Calculated properties

[Meep, on PBEsol] hexagonal YAuSi (P6₃mc, No. 186), gap: HSE06: two-pitch best-focus delta of the mask = 10.2 nm, image contrast of the mask's dense lines = 93.1 %
[Meep, on r2SCAN] tetragonal Ca₂PdGa₇ (P4̄m2, No. 115), gap: HSE06: two-pitch best-focus delta of the mask = 15.1 nm, image contrast of the mask's dense lines = 92.4 %
[an index that was given by hand] tetragonal NaIr₂GaAs (P4/nmm, No. 129), gap: HSE06 (remark: with an index that was given by hand): two-pitch best-focus delta of the mask = 14.1 nm, thickness for OD 3 at 193 nm = 72 nm, image contrast of the mask's dense lines = 99.4 %, 193 nm refractive index (RI) of the film = 3.10
[Meep, on r2SCAN] NiAs-type scandium monotelluride, gap: HSE06: two-pitch best-focus delta of the mask = 5.8 nm, image contrast of the mask's dense lines = 94.8 %
[Meep, on r2SCAN] tetragonal PrMgPb (I4/mmm, No. 139), gap: HSE06: two-pitch best-focus delta of the mask = 16.1 nm, image contrast of the mask's dense lines = 92.4 %
[an index that was given by hand] Ca4Au (C2/m), gap: HSE06 (remark: with an index that was given by hand): two-pitch best-focus delta of the mask = 10.5 nm, thickness for OD 3 at 193 nm = 79 nm, image contrast of the mask's dense lines = 95.4 %, 193 nm refractive index (RI) of the film = 1.20, extinction coefficient k of the film at 193 nm = 1.41
[Meep, on r2SCAN] tetragonal YCoSb₂ (P4/nmm, No. 129), gap: HSE06: two-pitch best-focus delta of the mask = 8.4 nm, image contrast of the mask's dense lines = 93.6 %
[an index that was given by hand] rhombohedral Sc₃Ti₅N₈ (R3̄m, No. 166), gap: HSE06 (remark: with an index that was given by hand): two-pitch best-focus delta of the mask = 7.0 nm, thickness for OD 3 at 193 nm = 70 nm, image contrast of the mask's dense lines = 99.4 %, 193 nm refractive index (RI) of the film = 2.20, extinction coefficient k of the film at 193 nm = 1.50
[Meep, on r2SCAN] orthorhombic SrNi₅As₃ (Cmcm, No. 63), gap: HSE06: two-pitch best-focus delta of the mask = 6.1 nm, image contrast of the mask's dense lines = 98.5 %
[an index that was given by hand] Zr3Ga5 (Cmcm), gap: HSE06 (remark: with an index that was given by hand): two-pitch best-focus delta of the mask = 14.7 nm, thickness for OD 3 at 193 nm = 60 nm, image contrast of the mask's dense lines = 93.2 %, 193 nm refractive index (RI) of the film = 0.90, extinction coefficient k of the film at 193 nm = 1.90
[an index that was given by hand] Mn3NiP2 (Pmc21), gap: HSE06 (remark: with an index that was given by hand): two-pitch best-focus delta of the mask = 8.8 nm, thickness for OD 3 at 193 nm = 44 nm, image contrast of the mask's dense lines = 92.5 %, 193 nm refractive index (RI) of the film = 1.55, extinction coefficient k of the film at 193 nm = 2.43
[Meep, on r2SCAN] orthorhombic Ti₃GaC (Cmcm, No. 63), gap: HSE06: two-pitch best-focus delta of the mask = 7.2 nm, image contrast of the mask's dense lines = 93.8 %
[Meep, on PBEsol] tetragonal Pr₅Os₂Ag (I4/mcm, No. 140), gap: HSE06: two-pitch best-focus delta of the mask = 13.1 nm, image contrast of the mask's dense lines = 92.6 %
[an index that was given by hand] orthorhombic Zr₃Co₄Ge₂Si₂ (Immm, No. 71), gap: HSE06 (remark: with an index that was given by hand): two-pitch best-focus delta of the mask = 11.6 nm, thickness for OD 3 at 193 nm = 49 nm, image contrast of the mask's dense lines = 92.1 %, 193 nm refractive index (RI) of the film = 1.20, extinction coefficient k of the film at 193 nm = 2.28
[Meep, on r2SCAN] tetragonal Ta₆MoFe (I4/mmm, No. 139), gap: HSE06: two-pitch best-focus delta of the mask = 9.5 nm, image contrast of the mask's dense lines = 91.4 %
[an index that was given by hand] hexagonal Co₃InSn₂ (P6/mmm, No. 191), gap: HSE06 (remark: with an index that was given by hand): two-pitch best-focus delta of the mask = 16.6 nm, thickness for OD 3 at 193 nm = 44 nm, image contrast of the mask's dense lines = 91.7 %, 193 nm refractive index (RI) of the film = 0.60, extinction coefficient k of the film at 193 nm = 2.58